Task: estimate the TM result for a (100)-oriented surface of monoclinic YAl3O6 (yttrium aluminum oxide) (#15) (9.6 Å film) (remark: doubtful: it includes the strain energy of another functional's geometry).
Answer: surface energy γ 2.21 J/m^2

Task: estimate the DFT (PBEsol) result for orthorhombic intermetallic Ni5In3Sn2 (#63).
Answer: Debye temperature from elastic constants 342.4 K

Task: estimate the r2SCAN meta-GGA result for a neutral Ge vacancy (next to 2 Ge and 8 Mo) in Ti2Mo8Ge3Si3 (P1) (32-atom cell, from the pure elements).
Answer: formation energy E_f 0.73 eV

Q: What does mBEEF give for Ru_Ir (next to 3 Al and 6 Th) in trigonal intermetallic ThIrAl (#157) (1 in 9)?
A: The D(E) averaged from about 0.4 eV below to about 0.4 eV above EF is 0.632 states/eV per atom.

Q: What does HSE06 hybrid DFT give for neutral V_Au (next to 1 Au and 7 In) in monoclinic intermetallic Au3In4 (#12) (28-atom cell)?
A: The D(E) averaged from about 0.4 eV below to about 0.4 eV above EF is 0.345 states/eV per atom.

Q: What does HISS give for Bi_Pt in tetragonal Pt2Si (1 in 32)?
A: The D(E) averaged from about 0.4 eV below to about 0.4 eV above EF is 0.221 states/eV per atom.

Q: What does SOGGA give for tetragonal RbMgAgTe2 (rubidium magnesium silver telluride) (#119)?
A: The me* is 0.15 m₀.

Q: What does HSE06 hybrid DFT give for Au substituting for Rh in Zr6RhSn (Pm-3) (1 in 4)?
A: The D(E) averaged from about 0.4 eV below to about 0.4 eV above EF is 0.825 states/eV per atom.

Task: estimate the HSE06 hybrid DFT result for Ge_Si in tetragonal Y2Pd5Si2 (yttrium palladium silicide) (#123) (1 in 8).
Answer: D(E) averaged from about 0.4 eV below to about 0.4 eV above EF 0.257 states/eV per atom

Task: estimate the HSE06 hybrid DFT result for the (11-20) surface of TaMo6 (R-3) (17.6 Å film).
Answer: work function φ 4.23 eV

Q: What does HSE06 hybrid DFT give for a (11-20)-oriented surface of hexagonal C2InSZr4 (#187) (8.4 Å film) (remark: doubtful: it includes the strain energy of another functional's geometry)?
A: The surface energy γ is 2.27 J/m^2.

Q: What does HSE06 hybrid DFT give for neutral H_i in tetragonal Ba5Bi2O2 (barium bismuth oxide) (#123) (36-atom cell)?
A: The theoretical HOMO-LUMO gap is 0.000 eV.

Q: What does DFT (PBEsol) give for a (11-20)-oriented surface of hexagonal MnSe (manganese selenide) (#194) (7.5 Å film) (remark: not the ground state)?
A: The mean nearest-neighbor separation is 2.518 angstrom, the film thickness (nucleus to nucleus) is 6.005 angstrom and the minimum interatomic distance is 2.493 angstrom.

Q: What does DFT (PBEsol) give for Ge_Se (site 1 of 3) in orthorhombic Ag3PSe4 (#31) (1 in 16)?
A: The lattice constant a is 7.710 angstrom, the b is 7.291 angstrom, the c-axis length is 6.613 angstrom, the mean separation between the doped site and its nearest neighbour (NN) is 2.454 angstrom and the relative change in mean atomic volume is -0.184 %.

Q: What does DFT (PBEsol) give for tetragonal BaGaAlTe4 (barium gallium aluminum telluride) (#125) (remark: without LO-TO splitting)?
A: The highest Γ-point phonon frequency is 326 cm^-1.

Task: estimate the mBEEF result for a (010) film of NbPd2 (about 10 Å thick).
Answer: D(E) averaged from about 0.2 eV below to about 0.2 eV above EF 0.824 states/eV per atom

Task: estimate the r2SCAN meta-GGA result for rhombohedral C2CaMnO6 (#148).
Answer: maximum spin magnetic moment on a single atom 4.571 μB

Task: estimate the rev-vdW-DF2 result for a (010)-oriented surface of orthorhombic intermetallic HfIrAl2 (#63) (9.6 Å film).
Answer: D(E) averaged from about 0.2 eV below to about 0.2 eV above EF 0.473 states/eV per atom

Q: What does PBEsol+DMFT give for rhombohedral intermetallic MgTi3Co4 (#166)?
A: The maximum dynamically screened moment of a d shell in the paramagnetic state is 0.374 μB and the maximum instantaneous local moment of a d shell is 1.626 μB.

Task: estimate the DFT (PBEsol) result for Ge_O in delafossite CuO2Sc (#166) (1 in 14).
Answer: substitution energy 6.87 eV

Task: estimate the DFT (PBEsol) result for a (11-20)-oriented surface of rhombohedral NiAgF2 (nickel silver fluoride) (#166) (7.3 Å film).
Answer: work function φ 4.54 eV

Task: estimate the DFT (PBEsol) result for the (100) surface of Cs2GeF2Cl4 (I4/mmm) (3.5 Å film).
Answer: IP 6.50 eV

Task: estimate the mBEEF result for Sn_As in a sheet of AsCo2Te2 (1 in 7).
Answer: D(E) averaged from about 0.4 eV below to about 0.4 eV above EF 0.373 states/eV per atom

Q: What does HSE06 hybrid DFT give for a thin (010)-oriented layer of intermetallic Au6Ag5Sn (about 9 Å thick ({11-20} on the underlying hexagonal axes), with Pd for the outermost Ag) (remark: doubtful)?
A: The D(E) averaged from about 0.2 eV below to about 0.2 eV above EF is 0.277 states/eV per atom.

Task: estimate the r2SCAN meta-GGA result for Sc_Bi in trirutile-type Bi2MgO6 (1 in 8) (remark: doubtful).
Answer: M_tot per cell 1.954 μB

Task: estimate the vdW-DF3-opt1 result for a (110)-oriented surface of tetragonal intermetallic TaPtZn2 (#99) (8.0 Å film).
Answer: D(E) averaged from about 0.2 eV below to about 0.2 eV above EF 0.538 states/eV per atom

Task: estimate the HSE06 hybrid DFT result for a neutral Pd vacancy (site 3 of 3) in Pd5Sn (Cmmm) (36-atom cell).
Answer: D(E) averaged from about 0.4 eV below to about 0.4 eV above EF 0.423 states/eV per atom

Task: estimate the HSE06 hybrid DFT result for B_C (site 4 of 4) in rhombohedral Hf2Ta5C7 (hafnium tantalum carbide) (#166) (14.3% B).
Answer: D(E) averaged from about 0.4 eV below to about 0.4 eV above EF 0.218 states/eV per atom

Q: What does DFT-LDA give for rhombohedral intermetallic NiCuAl3 (#160) (remark: doubtful: it includes the strain energy of another functional's geometry)?
A: The enthalpy of formation is -0.23 eV atom⁻¹.

Q: What does HSE12 give for a (100)-oriented surface of tetragonal AlAsGa4P4 (#119) (5.8 Å film)?
A: The theoretical VBM–CBM gap is 1.17 eV.

Q: What does HSE06 hybrid DFT give for a (110)-oriented surface of tetragonal GeSi3VW (#99) (4.5 Å film) (remark: doubtful: it includes the strain energy of another functional's geometry)?
A: The surface energy γ is 2.11 J/m^2.

Q: What does PET-OMat-S (machine-learned potential) give for neutral V_In (site 2 of 7) in triclinic AsIn7PSb5 (#1) (28-atom cell, from the pure elements)?
A: The formation energy E_f is 2.29 eV.